First-principles data

Calculations on tetragonal intermetallic IrCoPtAl in #99 with PET-OMat-S (machine-learned potential) yield a single-crystal elastic constant C44 of 107.9 GPa, a Poisson's ratio from the Hill-averaged bulk and shear moduli of 0.296, a polycrystalline longitudinal elastic wave velocity v<sub>l</sub> of 4.762 km s⁻¹, an isotropic aggregate V<sub>S</sub> of 2.565 km s⁻¹ and an elastic Debye temperature θ<sub>D</sub> of 356.0 K. With rMS-RPBEl, we obtain for the (100) surface of ScFeSi in P4/nmm (11.7 Å film) a vacuum work function of 3.81 eV. Calculations on Va<sub>Al</sub>[0] in cubic intermetallic HfTaAl<sub>4</sub> in #216 (24 atoms/cell) with GGA-PBEsol yield an electronic density of states near the Fermi level (within about 0.4 eV) of 0.338 states/eV per atom. Calculations on the (010) facet of monoclinic KGeF<sub>2</sub>Cl in #11 (film thickness 5.9 Å) with r²SCAN yield a surface energy per unit area of 0.15 J m-2. Calculations on Na<sub>Pb</sub> (next to 6 Te) in monoclinic ordered PbS<sub>0.2</sub>Te<sub>0.8</sub> in #12 (1 in every 15 substituted) with GGA-PBEsol yield a theoretical widest DOS gap near the Fermi level E<sub>F</sub> of 0.703 eV and a theoretical HOMO-LUMO energy gap ΔE<sub>HL</sub> of 0.000 eV. With HSE, we obtain for BiLa2SbScZr in Imm2, no. 44 an electronic density of states near the Fermi level (within about 0.4 eV) of 0.988 states/eV per atom and an E<sub>mix</sub> (ref. La<sub>2</sub>Sc<sub>2</sub>BiSb and La<sub>2</sub>Zr<sub>2</sub>BiSb, both I4mm) of 27.56 meV per atom. With LDA, we obtain for tetragonal lithium iron chloride LiFeCl<sub>4</sub> in #82 a lowest zone-center optical phonon frequency (negative if imaginary) of 63.39 1/cm. With mBEEF, we obtain for rhombohedral InSb<sub>3</sub>SeTe<sub>5</sub> in #160 an electronic density of states near the Fermi level (within about 0.4 eV) of 0.139 states/eV per atom.